[r2SCAN] ScAl (Pm-3m), dissolved Ta, rich limits set by the pure elements or spontaneous vacancies, ignoring other compounds (remark: this method missed its lab check; this route is in doubt): activation energy for Al-vacancy-mediated diffusion at equilibrium under Sc-rich conditions, referenced to the most stable site = 3.50 eV, equilibrium activation energy for diffusion by the Al vacancy mechanism, relative to its most stable site (Al-rich limit) = 4.66 eV
[RPBE on r2SCAN geometries] NiAl (Pm3̄m), Cr solute, rich limits set by the pure elements or spontaneous vacancies, ignoring other compounds (remark: the same calculation in r2SCAN missed its lab check): activation energy for Al-vacancy-mediated diffusion at equilibrium under Ni-rich conditions, referenced to the most stable site = 2.78 eV, equilibrium activation energy for diffusion by the Al vacancy mechanism, relative to its most stable site (Al-rich limit) = 4.64 eV
[r2SCAN] NbAl₃ (I4/mmm), W solute, rich limits set by the pure elements or spontaneous vacancies, ignoring other compounds (remark: this method missed its lab check; this route is in doubt): activation energy for Al-vacancy-mediated diffusion at equilibrium under Nb-rich conditions, referenced to the most stable site = 3.12 eV, equilibrium activation energy for diffusion by the Al vacancy mechanism, relative to its most stable site (Al-rich limit) = 6.33 eV
[optB86b-vdW on r2SCAN geometries] RhAl (Pm3̄m), Mn solute, rich limits set by the pure elements or spontaneous vacancies, ignoring other compounds (remark: the same calculation in r2SCAN missed its lab check): activation energy for Al-vacancy-mediated diffusion at equilibrium under Rh-rich conditions, referenced to the most stable site = 2.61 eV, equilibrium activation energy for diffusion by the Al vacancy mechanism, relative to its most stable site (Al-rich limit) = 5.83 eV
[optB86b-vdW on r2SCAN geometries] AuAl2 (Fm-3m), dissolved Ge, rich limits set by the pure elements or spontaneous vacancies, ignoring other compounds (remark: the same calculation in r2SCAN missed its lab check): activation energy for Al-vacancy-mediated diffusion at equilibrium under Au-rich conditions, referenced to the most stable site = 1.74 eV, equilibrium activation energy for diffusion by the Al vacancy mechanism, relative to its most stable site (Al-rich limit) = 3.21 eV
[PBEsol on r2SCAN geometries] PtAl₂ (Fm3̄m), Zn solute, rich limits set by the pure elements or spontaneous vacancies, ignoring other compounds (remark: the same calculation in r2SCAN missed its lab check): activation energy for Al-vacancy-mediated diffusion at equilibrium under Pt-rich conditions, referenced to the most stable site = 2.12 eV, equilibrium activation energy for diffusion by the Al vacancy mechanism, relative to its most stable site (Al-rich limit) = 4.45 eV
[RPBE on r2SCAN geometries] OsAl (Pm-3m), dissolved Ta, rich limits set by the pure elements or spontaneous vacancies, ignoring other compounds (remark: the same calculation in r2SCAN missed its lab check): activation energy for Al-vacancy-mediated diffusion at equilibrium under Os-rich conditions, referenced to the most stable site = 6.71 eV, equilibrium activation energy for diffusion by the Al vacancy mechanism, relative to its most stable site (Al-rich limit) = 7.44 eV